First-principles data

Formula  System  Method  Remark  Ga 2p core-level shift (CLS) from the mean Ga binding energy in the pristine film [eV]
amorphous InGaZnO4 quenched at 270 K/ps  Ga atom (neighbours O at 1.85, 1.85, 1.90 and 1.90 Å; nearest metal Zn at 2.87 Å; 2.46 Å from the defect) at interstitial H (charge +1; as a hydroxyl; nearest metals Zn at 2.3 Å, Zn at 2.4 Å, Ga at 2.5 Å, Ga at 2.8 Å and In at 3.2 Å)  r2SCAN ΔSCF  not checked against measurements; a learned potential made the glass; without the cell's charged background, about 0.2 eV higher per unit of positive charge  0.63
Ga2O3 (amorphous)  Ga atom (with a share of the trapped electrons; neighbours O at 1.88, 1.94 and 1.95 Å; nearest metal Ga at 2.41 Å; 3.75 Å from the defect) at interstitial H (charge -1; as a hydroxyl; nearest metals Ga at 2.2 Å, Ga at 2.7 Å, Ga at 3.0 Å, Ga at 3.2 Å and Ga at 3.3 Å)  r2SCAN ΔSCF  not checked against measurements; a learned potential made the glass; metals trap two of the electrons, and in HSE06 such forms are almost never as stable as charge +1; includes a lasting rearrangement of the glass; without the cell's charged background, about 0.2 eV higher per unit of positive charge  -0.72
a-In–Ga–Zn–O with cation ratio In:Ga:Zn = 1:3:2  Ga atom (with a share of the trapped electrons; neighbours O at 1.85, 1.87 and 1.90 Å; nearest metal In at 2.57 Å; 3.33 Å from the defect) at interstitial H (charge -1; as a hydroxyl; nearest metals Ga at 2.4 Å, Ga at 2.5 Å, Zn at 2.6 Å, Zn at 2.7 Å and In at 2.8 Å)  r2SCAN ΔSCF  not checked against measurements; a learned potential made the glass; metals trap two of the electrons, and in HSE06 such forms are almost never as stable as charge +1; without the cell's charged background, about 0.2 eV higher per unit of positive charge  -0.30
a-In–Ga–Zn–O with cation ratio In:Ga:Zn = 1:3:6  Ga atom (with a share of the trapped electrons; neighbours O at 1.86, 1.93 and 1.95 Å; nearest metal Ga at 2.50 Å; 1.68 Å from the defect) at an O vacancy (charge 0; the missing O was bonded to 2 Ga and 1 Zn; nearest metals Ga at 1.3 Å, Ga at 1.7 Å, Zn at 2.3 Å, Ga at 3.1 Å and Zn at 3.1 Å)  HSE06 ΔSCF on r2SCAN geometries  not checked against measurements; a learned potential made the glass  -0.37
a-In–Ga–Zn–O with cation ratio In:Ga:Zn = 1:2:1  Ga atom (with a share of the trapped electrons; neighbours O at 1.83, 1.89 and 1.91 Å; nearest metal In at 2.92 Å; 1.68 Å from the defect) at an O vacancy (charge 0; the missing O was bonded to 1 In and 2 Ga; nearest metals In at 1.6 Å, Ga at 1.7 Å, Ga at 2.9 Å, In at 3.1 Å and Zn at 3.4 Å)  LAK ΔSCF on r2SCAN geometries  not checked against measurements; a learned potential made the glass; includes a lasting rearrangement of the glass  -0.51
a-In–Ga–Zn–O with cation ratio In:Ga:Zn = 2:1:1  Ga atom (neighbours O at 1.91, 1.95, 1.98 and 2.02 Å; H at 1.67 Å; nearest metal Ga at 2.89 Å; 1.67 Å from the defect) at an O vacancy holding one H (charge +1; as H on metal; the missing O was bonded to 2 Ga and 1 Zn; nearest metals Ga at 1.9 Å, Zn at 1.9 Å, Ga at 2.4 Å, Ga at 2.4 Å and Ga at 3.4 Å)  HSE06 ΔSCF on r2SCAN geometries  not checked against measurements; a learned potential made the glass; without the cell's charged background, about 0.2 eV higher per unit of positive charge  0.49